Calculated properties

HISS predicts that a (001) slab of CaLiAs (slab thickness of about 8 Å) has an E_vac − E_CBM of 1.66 eV. PET-MAD-S 1.6 (machine-learned potential) gives tetragonal AlIn4PAs4 (space group I-4m2) a G_VRH of 28.70 GPa, a modulus of elasticity (Hill average) of 74.34 GPa, a second-order elastic constant C11 of 104.4 GPa, a second-order elastic constant C12 of 28.22 GPa, a second-order elastic constant C13 of 48.19 GPa and a second-order elastic constant C33 of 85.66 GPa. PET-OMAD-S (machine-learned potential) predicts that rhombohedral BiSn3LiTe5 (space group R3m) has a second-order elastic constant C44 of 25.23 GPa, an isotropic Poisson ratio (VRH) of 0.282, an isotropic aggregate VP of 2.885 km s⁻¹, a S-wave velocity of the polycrystalline material of 1.589 km s⁻¹ and a Debye temperature (elastic) of 169.5 K. DFT-LDA gives a lead dopant on a gallium site (Pb_Ga) (site 1 of 6) in rhombohedral Ga6InP7 (space group R3m) (1-in-18 replacement) (remark: doubtful) a total magnetization of the cell of 0.087 μ_B and a max. atomic spin moment ms of 0.009 μ_B. TM predicts that monoclinic HgCdSSe (space group Cm) (remark: doubtful: it includes the strain energy of another functional's geometry) has an alloy formation enthalpy from the R3m parent compounds Hg2SSe and Cd2SSe of 6.343 meV per atom. PBEsol+DMFT predicts that orthorhombic Ni2Co (space group Immm) has a maximum PM-phase persistent d-shell moment of 1.150 μ_B, a maximum instantaneous local moment of a d shell of 1.703 μ_B and a QP mass enhancement of 2.528. r2SCAN+SOC gives neutral aluminum on the zinc site (Al_Zn) in rhombohedral Al7Zn2Y3 (space group R-3m) (48-atom cell, chemical potentials of the pure elements) a formation enthalpy of 0.47 eV. r2SCAN meta-GGA gives tetragonal K4Cs4Te3Se (space group I4mm) a G_VRH of 5.49 GPa, a modulus of elasticity (Hill average) of 14.50 GPa, an alloy formation enthalpy from the P4/nmm parent compounds CsKSe and CsKTe of 5.863 meV per atom, an isotropic Poisson ratio (VRH) of 0.322, an isotropic aggregate VP of 2.455 km s⁻¹ and a S-wave velocity of the polycrystalline material of 1.259 km s⁻¹. HSE06 hybrid DFT predicts that orthorhombic Zn4BeSe3Te2(100) (space group Imm2) (4.0 Å thick film) has an ionization energy of 5.89 eV. r2SCAN meta-GGA gives a boron dopant on a carbon site (B_C) in triclinic Zr4CN3 (space group P-1) (1-in-4 replacement) an a-axis lattice constant of 3.278 angstrom, a lattice parameter b of 7.316 angstrom, a unit cell dimension c of 8.655 angstrom, an average bond length at the dopant site (6 nearest neighbors) of 2.327 angstrom and a per-atom volume change ΔV/V0 of 0.745 %. r2SCAN+rVV10 gives monoclinic Mo8V3 (space group C2/m) an electronic density of states near the Fermi level (within about 0.4 eV) of 0.537 states/eV per atom. GGA-PBEsol gives a rhodium dopant on a scandium site (Rh_Sc) in thortveitite (Sc2Si2O7) (1-in-8 replacement) a calculated largest energy gap near the Fermi level of 1.974 eV and a calculated electronic gap between occupied and empty levels of 1.974 eV. r2SCAN meta-GGA gives an antimony dopant on a sulfur site (Sb_S) (site 1 of 6) in monoclinic Zn7CdS6Se2 (space group Cm) (1-in-12 replacement) (remark: doubtful: the moment doesn't fit the electron count, so bands are partly filled on this k-mesh) a total magnetization of the cell of 0.778 μ_B and a max. atomic spin moment ms of 0.207 μ_B. r2SCAN meta-GGA gives Bi substituting for Sn (site 1 of 3) in Sn3Si5Ge8 (space group Pm) (1 in 6) an a-axis lattice constant of 7.073 angstrom, a lattice parameter b of 4.078 angstrom, a unit cell dimension c of 13.63 angstrom, an average bond length at the dopant site (4 nearest neighbors) of 2.726 angstrom and a per-atom volume change ΔV/V0 of 1.129 %. r2SCAN+D4 gives orthorhombic Ga5P3As2(100) (space group Imm2) (3.9 Å thick film) (remark: doubtful: it includes the strain energy of another functional's geometry) a surface formation energy of 0.76 J/m2. HISS+SOC gives trigonal Zn3CdS2Te2 (space group P3m1) a calculated E_gap of 1.29 eV. HSE06 hybrid DFT predicts that a neutral arsenic-site vacancy (V_As) (site 3 of 4) in rhombohedral Al4B3P3As4 (space group R3m) (calculated in a cell of 56 atoms) has a total magnetization of the cell of 1 μ_B and a max. atomic spin moment ms of 0.084 μ_B. GGA-PBEsol gives tetragonal Au5Y4La(110) (space group P4/mmm) (10.0 Å thick film) an electron work function of 3.26 eV. HSE06 hybrid DFT predicts that a sulfur dopant on a selenium site (S_Se) (next to 1 Se) in monoclinic LaSe2 (space group P21/c) (1-in-16 replacement) (remark: doubtful: it includes the strain energy of another functional's geometry) has a substitution energy of 0.03 eV. r2SCAN meta-GGA gives a neutral gallium-site vacancy (V_Ga) in monoclinic Ga2Na2SSe3 (space group C2) (calculated in a cell of 48 atoms) a total magnetization of the cell of 1 μ_B and a max. atomic spin moment ms of 0.272 μ_B. r2SCAN meta-GGA gives a lead dopant on a gold site (Pb_Au) in α-AuTi (1-in-16 replacement) (remark: doubtful: the average over energy may be far from the value at the Fermi level itself, and can even change the other way) an electronic density of states near the Fermi level (within about 0.4 eV) of 0.530 states/eV per atom. AM05 predicts that cubic Sr4O3 (space group P-43m) has an enthalpy of formation of -2.28 eV atom⁻¹. EV93 gives Ti substituting for La in La2Sn2O7 (space group Fd-3m) (1 in 8) a total magnetization of the cell of 0.997 μ_B and a max. atomic spin moment ms of 0.871 μ_B. v2-sregTM gives orthorhombic BSe (space group Fmm2) (remark: doubtful) an electron band mass of 0.38 m₀. r2SCAN meta-GGA predicts that a gold dopant on a gallium site (Au_Ga) in GaCr2C MAX phase (1-in-8 replacement) has an electronic density of states near the Fermi level (within about 0.4 eV) of 0.746 states/eV per atom, an electron spin polarization in an energy window around EF of 48.65 %, a total magnetization of the cell of 30.41 μ_B and a max. atomic spin moment ms of 2.206 μ_B. PET-OMat-S (machine-learned potential) gives hexagonal ZrHfAsP (space group P-6m2) a G_VRH of 79.67 GPa, a modulus of elasticity (Hill average) of 199.2 GPa, a second-order elastic constant C11 of 206.0 GPa, a second-order elastic constant C12 of 83.10 GPa, a second-order elastic constant C13 of 98.99 GPa and a second-order elastic constant C33 of 227.2 GPa. r2SCAN meta-GGA gives tetragonal Ga2Au2Y(100) (space group I4/mmm) (6.0 Å thick film) an electron work function of 4.01 eV. r2SCAN meta-GGA predicts that monoclinic Ga2In2STe5 (space group Cm) has an a-axis lattice constant of 14.12 angstrom, a lattice parameter b of 4.205 angstrom and a unit cell dimension c of 12.26 angstrom. PET-OMat-S (machine-learned potential) gives monoclinic GaY6Te5 (space group C2/m) an enthalpy of formation of -1.28 eV atom⁻¹. TM predicts that trigonal CoLiNa2H6 (space group P-3m1) has an electron band mass of 0.73 m₀. HSE06 hybrid DFT gives a neutral hafnium-site vacancy (V_Hf) in monoclinic ZrHfY2N4 (space group P2/m) (calculated in a cell of 64 atoms) (remark: doubtful) an electronic density of states near the Fermi level (within about 0.4 eV) of 0.137 states/eV per atom. SCAN gives triclinic Ba4Si2Te5S3 (space group P1) (remark: doubtful: it includes the strain energy of another functional's geometry) an alloy formation enthalpy from the Ama2 parent compounds Ba2SiS4 and Ba2SiTe4 of -18.46 meV per atom.